PBEsol on HSE06 geometries run on cubic yttrium oxide (No. 206), H_i–F_O, charge -1, spin 1/2, about C1 symmetry, nucleus: O with 4 Y at 2.22 to 2.30 Å, 4.05 Å from the atom with the most spin (remark: the sign means little, as η is near 1) finished: quadrupole coupling eQVzz/h of ¹⁷O = 0.85 MHz
r2SCAN on HSE06 geometries run on HfO2 (Pca21), N on O's site next to Zr on Hf's site, charge 0, spin 1/2, on the O site with 3 Hf at a mean 2.10 Å, about C1 symmetry, nucleus: O with 3 Hf at 2.04 to 2.14 Å, 2.81 Å from the atom with the most spin (remark: the electron may be partly the host's own) finished: quadrupole coupling eQVzz/h of ¹⁷O = 1.83 MHz, net spin on the atom (in its Voronoi cell) = 0.025 electrons
r2SCAN on HSE06 geometries run on zircon-type ZrSiO4, Y_Zr–Y_Zr, charge -1, spin 1/2, about Cs symmetry, nucleus: O with 1 Si at 1.61 Å, 1 Y at 2.23 Å and 1 Zr at 2.23 Å, 2.97 Å from the atom with the most spin, mean of 2 alike (remark: the sign means little, as η is near 1) finished: quadrupole coupling eQVzz/h of ¹⁷O = -2.26 MHz
DFT-HSE06 run on HfZrO4 (Pc), La on Zr's site next to Ta on Hf's site, polar orthorhombic phase, Hf and Zr in alternate (001) planes, charge -1, spin 1/2, about C1 symmetry, nucleus: O with 1 Ta at 2.14 Å, 2 Zr at 2.14 to 2.29 Å and 1 Hf at 2.20 Å, 2.14 Å from the atom with the most spin (remark: the sign means little, as η is near 1) finished: quadrupole coupling eQVzz/h of ¹⁷O = -1.06 MHz, field-gradient asymmetry η = 0.94
r2SCAN on HSE06 geometries run on rutile germanium dioxide (No. 136), Ga_Ge–Ga_Ge, charge 0, spin 1, about Cs symmetry, nucleus: O with 2 Ge at 1.86 to 1.87 Å and 1 Ga at 1.94 Å, 2.71 Å from the atom with the most spin, mean of 2 alike finished: quadrupole coupling eQVzz/h of ¹⁷O = 6.82 MHz, net spin on the atom (in its Voronoi cell) = 0.040 electrons
r2SCAN on HSE06 geometries run on wurtzite zinc oxide, S_O, charge +1, spin 1/2, about C1 symmetry, nucleus: O with 4 Zn at 1.94 to 1.99 Å, 3.28 Å from the atom with the most spin (remark: this charge is never the stable one; not fully relaxed; probably depends on the cell's size; sensitive to the k-mesh; the sign means little, as η is near 1) finished: quadrupole coupling eQVzz/h of ¹⁷O = 0.95 MHz
r2SCAN on HSE06 geometries run on alpha-alumina, Ge_Al–C_Al, charge +1, spin 1/2, about C3 symmetry, nucleus: O with 1 C at 1.39 Å and 3 Al at 1.97 to 2.16 Å, 1.39 Å from the atom with the most spin, mean of 3 alike finished: quadrupole coupling eQVzz/h of ¹⁷O = -9.08 MHz, net spin on the atom (in its Voronoi cell) = 0.064 electrons
r2SCAN on HSE06 geometries run on m-zirconia, Hf_Zr–Ga_Zr, charge 0, spin 1/2, about C1 symmetry, nucleus: O with 3 Zr at 2.03 to 2.18 Å, 2.93 Å from the atom with the most spin (remark: a lower, rearranged state exists) finished: quadrupole coupling eQVzz/h of ¹⁷O = -1.05 MHz, net spin on the atom (in its Voronoi cell) = 0.034 electrons